Within r2SCAN meta-GGA, iron substituting for tin in CsRbSnI$_{6}$ (F-43m) (substitution level 1/4) (remark: doubtful: the moment doesn't fit the electron count, so bands are partly filled on this k-mesh) is found to have a net spin moment of the cell of 4.749 μB and a largest spin moment on one atom of 3.684 μB.
Within GGA-PBEsol, selenium substituting for chlorine (18-fold site) in Ba$_{7}$F$_{12}$Cl$_{2}$ (P-6) (substitution level 1/4) is found to have a net spin moment of the cell of 1 μB and a largest spin moment on one atom of 0.788 μB.
Titanium substituting for indium in In$_{2}$SSe$_{2}$ (I4$_{1}$md) (substitution level 1/12) was studied in optPBE-vdW, where its net spin moment of the cell equals 0.999 μB and its largest spin moment on one atom equals 0.735 μB.
Within GGA-PBEsol, gold substituting for nickel (site 4 of 4) in Fe$_{3}$Co$_{2}$Ni$_{7}$ (Pmmm) (14.3% Au substitution) (remark: doubtful) is found to have a net spin moment of the cell of 15.12 μB.
Platinum substituting for beryllium in BeO (P4$_{2}$/mnm) (substitution level 1/32) was studied in rSCAN, where its net spin moment of the cell equals 2 μB and its largest spin moment on one atom equals 1.285 μB.
Within DFT-LDA, a neutral phosphorus-on-indium antisite (site 1 of 3) in In$_{7}$GaP$_{8}$ (Fmm2) (32 atoms per supercell) (remark: doubtful) is found to have a net spin moment of the cell of 0.256 μB and a largest spin moment on one atom of 0.055 μB.
Within PBEsol+SOC, an antimony substitutional in fcc Ni (substitution level 1/27) (remark: doubtful) is found to have a net spin moment of the cell of 13.49 μB.
Within PBEsol+SOC, a neutral phosphorus vacancy in Cs$_{2}$Al$_{2}$P$_{2}$O$_{9}$ (P-1) (45 atoms per supercell) is found to have a net spin moment of the cell of 1.001 μB, a largest spin moment on one atom of 0.458 μB and a largest orbital moment on one atom, in size of 0.005 μB.
A neutral nitrogen vacancy (site 4 of 8) in Sc$_{2}$InAl$_{5}$N$_{8}$ (Pm) (32 atoms per supercell) was studied in r²SCAN+D3(BJ)-ATM (remark: doubtful), where its net spin moment of the cell equals 0.500 μB and its largest spin moment on one atom equals 0.070 μB.
Platinum substituting for iridium in Cs$_{3}$IrO$_{4}$ (I4/mmm) (substitution level 1/4) was studied in GGA-PBEsol (remark: doubtful), where its net spin moment of the cell equals 3 μB and its largest spin moment on one atom equals 0.888 μB.
Iron substituting for gallium in 2H beta-GaSe (substitution level 1/16) was studied in DFT-LDA (remark: doubtful: the moment doesn't fit the electron count, so bands are partly filled on this k-mesh), where its net spin moment of the cell equals 3.542 μB and its largest spin moment on one atom equals 3.096 μB.
A neutral oxygen interstitial in CuMoO$_{4}$ (Cmcm) (36 atoms per supercell) was studied in r²SCAN+rVV10, where its net spin moment of the cell equals 6 μB and its largest spin moment on one atom equals 0.713 μB.
Silicon substituting for phosphorus (site 2 of 2) in GaAl$_{6}$P$_{4}$As$_{3}$ (Imm2) (substitution level 1/8) was studied in r²SCAN+D3(BJ) (remark: doubtful), where its net spin moment of the cell equals 0.243 μB and its largest spin moment on one atom equals 0.050 μB.
Phosphorus substituting for sulfur in GdTlS$_{2}$ (R-3m) (25% P substitution) was studied in AM05+U+SOC (remark: doubtful), where its net spin moment of the cell equals 13.92 μB, its largest spin moment on one atom equals 6.851 μB and its largest orbital moment on one atom, in size equals 0.008 μB.
A neutral zinc vacancy (site 1 of 5) in MgZn$_{5}$S$_{2}$Se$_{4}$ (Cm) (24 atoms per supercell) was studied in GGA-PBEsol (remark: doubtful), where its net spin moment of the cell equals 0.267 μB and its largest spin moment on one atom equals 0.076 μB.
Within rev-vdW-DF2, germanium substituting for boron (site 2 of 2) in Ca$_{4}$LuB$_{3}$O$_{10}$ (Cm) (substitution level 1/6) is found to have a net spin moment of the cell of 1 μB and a largest spin moment on one atom of 0.288 μB.
Within PBEsol+U, nickel substituting for silicon in Si$_{2}$CN$_{4}$ (Aea2) (12.5% Ni substitution) is found to have a net spin moment of the cell of 3.996 μB and a largest spin moment on one atom of 1.923 μB.
A neutral manganese-on-calcium antisite in Ca$_{2}$MnSbO$_{6}$ (C2/m) (40 atoms per supercell) was studied in r2SCAN meta-GGA (remark: not the ground state), where its net spin moment of the cell equals 21 μB and its largest spin moment on one atom equals 4.367 μB.
Within BEEF-vdW, a neutral aluminum vacancy (site 3 of 8) in Al$_{8}$PAs$_{5}$Sb$_{2}$ (Cm) (32 atoms per supercell) (remark: doubtful: the moment doesn't fit the electron count, so bands are partly filled on this k-mesh) is found to have a net spin moment of the cell of 1.337 μB and a largest spin moment on one atom of 0.154 μB.
A neutral potassium vacancy in K$_{2}$MgSnTe$_{4}$ (I-42m) (32 atoms per supercell) was studied in HSE06 hybrid DFT (remark: doubtful), where its net spin moment of the cell equals 1 μB.
Gold substituting for magnesium (site 1 of 2) in Mg$_{2}$Cd$_{6}$S$_{3}$Se$_{5}$ (Cm) (substitution level 1/4) was studied in GGA-PBEsol (remark: doubtful: the moment doesn't fit the electron count, so bands are partly filled on this k-mesh), where its net spin moment of the cell equals 0.560 μB and its largest spin moment on one atom equals 0.126 μB.
A neutral hydrogen interstitial defect in Zn$_{8}$SeTe$_{7}$ (P3m1) (48 atoms per supercell) was studied in r²SCAN0 (remark: doubtful), where its net spin moment of the cell equals 0.000 μB and its largest spin moment on one atom equals 0.033 μB.
Antimony substituting for sulfur (site 1 of 4) in Ga$_{5}$Al$_{3}$Se$_{4}$S$_{4}$ (P3m1) (substitution level 1/12) was studied in HSE06+D3(BJ) (remark: doubtful), where its net spin moment of the cell equals 1 μB.
Aluminum substituting for germanium in YMnGeO$_{5}$ (P-1) (substitution level 1/4) was studied in r2SCAN meta-GGA, where its net spin moment of the cell equals 1 μB and its largest spin moment on one atom equals 3.340 μB.
Re substituting for As (6-fold site) in As2Se3 (C2/m) (1 in 12) was studied in optB88-vdW, where its net spin moment of the cell equals 1.997 μB and its largest spin moment on one atom equals 1.245 μB.
Within GGA-PBEsol, phosphorus substituting for oxygen (site 4 of 4) in SnAl$_{4}$O$_{7}$ (Pmn2$_{1}$) (substitution level 1/28) is found to have a net spin moment of the cell of 1 μB and a largest spin moment on one atom of 0.372 μB.
Within r²SCAN+D3(BJ), antimony substituting for tellurium (site 2 of 2) in Cd$_{3}$SeTe$_{2}$ (P6$_{3}$mc) (substitution level 1/12) (remark: doubtful: the moment doesn't fit the electron count, so bands are partly filled on this k-mesh) is found to have a net spin moment of the cell of 0.536 μB and a largest spin moment on one atom of 0.133 μB.
A neutral hydrogen interstitial defect in KYO$_{2}$ (P6$_{3}$/mmc) (32 atoms per supercell) was studied in AM05 (remark: doubtful), where its net spin moment of the cell equals 0.337 μB and its largest spin moment on one atom equals 0.016 μB.
A neutral hafnium vacancy in MnHfF$_{6}$ (Fm-3m) (32 atoms per supercell) was studied in r²SCAN+rVV10, where its net spin moment of the cell equals 16 μB and its largest spin moment on one atom equals 4.205 μB.
Platinum substituting for magnesium in B1 MgO (substitution level 1/27) was studied in optB88-vdW, where its net spin moment of the cell equals 1.999 μB and its largest spin moment on one atom equals 1.262 μB.
A neutral oxygen vacancy (site 1 of 3) in beta-Ni$_{2}$P$_{2}$O$_{7}$ (33 atoms per supercell) was studied in r2SCAN meta-GGA (remark: not the ground state), where its net spin moment of the cell equals 12 μB and its largest spin moment on one atom equals 1.732 μB.
Within r²SCAN+D3(BJ)-ATM, a neutral aluminum vacancy in YSc$_{2}$AlO$_{6}$ (R3) (40 atoms per supercell) is found to have a net spin moment of the cell of 3 μB and a largest spin moment on one atom of 0.598 μB.